First-principles data

interstitial H in non-crystalline In-Mg oxide of metal ratio In:Mg = 5:1, number of atoms: 145, sample index: 3 by HSE06 (relaxed in HSE06) (remark: a learned potential made the glass; the activation energy is too high, to judge by measurements on In-Ga-Zn oxides) -> effective long-range hopping barrier with the deepest site as energy zero, charge +1 1.36 eV
an O vacancy in amorphous In-Ga-Zn oxide (In:Ga:Zn = 3:2:1), 174-atom sample no. 6 by hybrid DFT (HSE06) (remark: a learned potential made the glass; not checked against measurements; corrected for the glass's own relaxation) -> effective long-range hopping barrier with the deepest site as energy zero, charge +2 1.76 eV
O vacancy in amorphous In–Ga–Zn–O with a cation ratio In:Ga:Zn of 2:1:2, number of atoms: 161, sample index: 1 by hybrid DFT (HSE06) (remark: a learned potential made the glass; not checked against measurements; corrected for the glass's own relaxation) -> effective long-range hopping barrier with the deepest site as energy zero, charge +2 1.60 eV
O vacancy in amorphous In–Ga–Zn–O with a cation ratio In:Ga:Zn of 2:1:1, number of atoms: 171, sample index: 2 by hybrid DFT (HSE06) (remark: a learned potential made the glass; not checked against measurements; corrected for the glass's own relaxation) -> effective long-range hopping barrier with the deepest site as energy zero, charge +2 1.29 eV